Simulation summary

Calculations on Te_S (site 2 of 3) in wurtzstannite Cu₂ZnGeS₄ (1 of 16 replaced) with SG4 yield an energy of substitution of 1.1 eV.
Calculations on Co substituting for Ru in TaRuNi4 (F-43m) (1 in 4) with PET-OMat-S (machine-learned potential) yield an energy of substitution of 0.2 eV.
With r²SCAN+SOC, we obtain for Al_Sn in HgSnBi₂ (Fm-3m, cubic) (1 of 8 replaced) (remark: doubtful) an energy of substitution of 0.0 eV.
With SevenNet-0 (machine-learned potential), we obtain for Tl_In (site 1 of 4) in In₄GaAlSb₆ (C2, monoclinic) (1 of 12 replaced) an energy of substitution of -0.1 eV.